First-principles data

Si-site N complexed with H in the vicinity of the Si(001)–Si₃N₄ interface, 2.1 Å from interface 1 on the Si side / HSE06 (remark: one site in one model; this method missed its lab check) / isotropic hyperfine coupling constant A_iso of the 29Si nucleus with the most spin density, charge state +1: -325.3 MHz
a Si vacancy near the interface of Si2N2O on Si(001), 7.8 Å into the Si from interface 1, at a site bonded to 4 Si / HSE06 (remark: one site in one model; this method missed its lab check) / isotropic hyperfine coupling constant A_iso of the 29Si nucleus with the most spin density, charge state -1: -282.5 MHz